| Compound | Space group | System | Method | Remark | Result |
|---|---|---|---|---|---|
| α-Al2O3 | R-3c | Re on Al's site, charge +2, spin 1, about C1 symmetry, nucleus: O with 3 Al at 1.88 to 2.05 Å and 1 Re at 1.95 Å, 1.95 Å from the atom with the most spin | DD-PBE0 on HSE06 geometries | - | ¹⁷O Fermi contact term -3.75 MHz; anisotropic ¹⁷O hyperfine coupling constant b (A∥ = a + 2b) 5.31 MHz; ¹⁷O C_Q -3.12 MHz; net spin within the atom's Voronoi cell 0.126 electrons |
| monoclinic hafnium oxide | No. 14 | Zr(Hf)–Sc(Hf) pair, charge +1, spin 1, about C1 symmetry, nucleus: O with 1 Sc at 2.16 Å and 2 Hf at 2.16 to 2.23 Å, with the most spin | PBEsol on HSE06 geometries | - | ¹⁷O Fermi contact term -10.2 MHz; anisotropic ¹⁷O hyperfine coupling constant b (A∥ = a + 2b) -39.6 MHz; ¹⁷O C_Q -8.80 MHz; net spin within the atom's Voronoi cell 0.539 electrons |
| monoclinic zirconia | No. 14 | Ti(Zr)–Ge(Zr) pair, charge +1, spin 1/2, about C1 symmetry, nucleus: O with 3 Zr at 2.12 to 2.22 Å and 1 Ti at 2.37 Å, 2.51 Å from the atom with the most spin | PBEsol on HSE06 geometries | a lower, rearranged state exists | ¹⁷O Fermi contact term -4.92 MHz; anisotropic ¹⁷O hyperfine coupling constant b (A∥ = a + 2b) -4.48 MHz; ¹⁷O C_Q -0.94 MHz; net spin within the atom's Voronoi cell 0.026 electrons |
| A-lanthanum oxide | - | Zn(La) center, charge +2, spin 3/2, about C3v symmetry, nucleus: O with 5 La at 2.69 to 2.77 Å and 3 O at 2.95 to 3.08 Å, with the most spin, mean of 3 alike | HSE06 | a lower, rearranged state exists; the ground state is unsure | ¹⁷O Fermi contact term -13.2 MHz; anisotropic ¹⁷O hyperfine coupling constant b (A∥ = a + 2b) -41.8 MHz; ¹⁷O C_Q -15.9 MHz; quadrupole asymmetry parameter 0.02; net spin within the atom's Voronoi cell 0.887 electrons; N_s↑ − N_s↓ in the atom's PAW sphere 0.012 electrons |